Computed values

* trigonal W₂TiMoS₈ [P3m1]: r2SCAN+rVV10 formation energy -1.11 eV per atom
* tetragonal Al₃As₂Sb [I4̄m2]: DFT-HSE06 formation energy -0.49 eV per atom